First-principles data

| crystal | space group | theory | result |
|---|---|---|---|
| Sc4GaAlN2 | P-6m2 | r²SCAN | plasma frequency 4.14 eV; rms Fermi velocity 4.41 ×10⁵ m/s; resistivity times mean free path 13.6 ×10⁻¹⁶ Ω m²; lowest plasma frequency 1.80 eV; highest plasma frequency 4.90 eV; resistivity times mean free path along best axis 9.83 ×10⁻¹⁶ Ω m² |
| intermetallic ScBi2 | I4/mmm | r²SCAN+rVV10 | absorption of a small sphere in water (400 to 700 nm) 17 μm²/μm³; absorption of a small sphere in water (700 to 1350 nm) 4.5 μm²/μm³ |
| intermetallic Hf5Al | Cmmm | r²SCAN | colour CIELAB (L*) 79; colour CIELAB (a*) 4; colour CIELAB (b*) 4; colour CIELAB (C*) 5 |
| InAl4Te7 (indium aluminum telluride) | Pmn21 | r²SCAN+rVV10 | energy above hull 72 meV/atom; cohesive energy 3.37 eV/atom; density 4.54 g/cm³; formation energy with spin-orbit coupling -0.431 eV/atom |
| SrRh2GeP | I4mm | r²SCAN | colour CIELAB (L*) 74; colour CIELAB (a*) 1; colour CIELAB (b*) 7; colour CIELAB (C*) 7 |
| GeNV2 | R-3m | r²SCAN | nearest neighbours (V–N) 2.03 Å; nearest neighbours (V–Ge) 2.69 Å |
| intermetallic Mg3Pd4In4 | Immm | r²SCAN | width of hyperbolic range 0.00 eV; mean interband ε2 from 800 to 2500 nm 47 |
| intermetallic VMo6 | R-3m | r²SCAN | states at the Fermi level 0.50 per eV per atom |